Calculated properties

With HISS, we obtain for C₂CrNb₂W (No. 99) a calculated E_gap of 0.00 eV.
With r2SCAN+SOC, we obtain for a (110) slab of Ca₂HgSn (No. 225) (slab thickness = 10.7 Å) a γ_surf of 0.66 J m-2.
With GAM, we obtain for Al₄As₄GaP (No. 8) an E_f of 0.04 eV atom⁻¹.
Calculations on ScFeSi (I4/mmm) with DFT (r2SCAN) yield a DOS within ~0.2 eV of E_F of 0.523 states/eV per atom, a G_H of 74.17 GPa, a VRH-averaged elastic modulus E of 183.4 GPa, a C11 of 248.2 GPa, a C12 of 43.22 GPa and a C13 of 70.65 GPa.
Calculations on a (100) slab of AuBr₄Cl₂CuRb₂ (No. 139) (slab thickness = 7.4 Å) with DFT (r2SCAN) yield an ionization energy of 6.27 eV.
Calculations on the point defect Zn_Pt in Ag₅Pt₄ (No. 139) (1 out of 12) with r2SCAN+SOC (remark: doubtful) yield a substitution energy E_sub of -0.97 eV.
Calculations on a (0001) slab of AuBi₈Ni₃ (No. 148) (slab thickness = 7.5 Å) with HISS (remark: doubtful: it includes the strain energy of another functional's geometry) yield a γ_surf of 0.74 J m-2.
Calculations on a (112̄0) slab of C₂GeInSc₄ (No. 187) (slab thickness = 6.6 Å) with DFT (PBEsol) yield a vacuum work function of 2.73 eV.
With DFT (LDA), we obtain for the point defect Fe_Ir⁰ in FeHf₂Ir (No. 123) (32-atom simulation cell) a DOS within ~0.4 eV of E_F of 0.714 states/eV per atom, a spin polarization around the Fermi energy of 26.95 % and a maximum local spin moment of 0.868 Bohr magnetons.
With DFT (r2SCAN), we obtain for AlNi₂O₄ (No. 141) an a-axis length of 5.723 angstrom and a unit-cell edge length c of 8.088 angstrom.
Calculations on a (101̄1) slab of Au₂CTi₂ (No. 166) (slab thickness = 7.9 Å) with PET-MAD-S 1.6 (machine-learned potential) yield a γ_surf of 1.75 J m-2.
With DFT (r2SCAN), we obtain for B₃CaN₆Sr₄ (No. 229) an a-axis length of 7.614 angstrom.
With hybrid DFT (HSE06), we obtain for a (0001) slab of CeCl₆Cs₂ (No. 164) (slab thickness = 18.0 Å) a calculated E_gap of 3.39 eV.
With DFT (PBEsol), we obtain for a (100) slab of Ag₃Au₈ (No. 12) (slab thickness = 13.2 Å) a calculated E_gap of 0.00 eV.
Calculations on a sheet of CrSCl (Pmmn) (1 layer) with HLE17 yield an ionization energy of 8.60 eV.
Calculations on As₄Ga₅N (No. 44) with DFT (LDA) yield a DOS within ~0.2 eV of E_F of 0.021 states/eV per atom.
With DFT (PBEsol), we obtain for a (112̄0) slab of AlCuZr (No. 187) (slab thickness = 8.4 Å) a vacuum work function of 4.29 eV.
Calculations on Ga substituting for Ni in a sheet of Sn2NiF6 (1 in 4) with hybrid DFT (HSE06) yield an EA of 4.15 eV.
With hybrid DFT (HSE06), we obtain for a (110) slab of NiY₂Zn (No. 225) (slab thickness = 7.3 Å) a vacuum work function of 3.30 eV.
With PET-OMat-S (machine-learned potential), we obtain for the (100) surface of LaYBC2 (I4mm) (11.2 Å film) (remark: doubtful: the cells may differ in a second way, such as a distortion that only some of them made, so their differences needn't come from the stated change) a γ_surf of 1.06 J m-2.
Calculations on HgS₈Sn₂Tl₄Zn (No. 3) with PET-OMat-S (machine-learned potential) yield a cell volume per atom of 29.0 A^3/atom.
Calculations on the point defect As_Co in AlCo₂Si₂ (No. 164) (16.7% As-doped) with HSE12s yield a DOS within ~0.4 eV of E_F of 0.230 states/eV per atom.
With hybrid DFT (HSE06), we obtain for a (112̄0) slab of FeH₆MgRb₂ (No. 164) (slab thickness = 6.0 Å) a γ_surf of 0.30 J m-2.
With DFT (LDA), we obtain for the point defect In_Sn in GeSi₄Sn (No. 164) (1 out of 6) a DOS within ~0.4 eV of E_F of 0.109 states/eV per atom.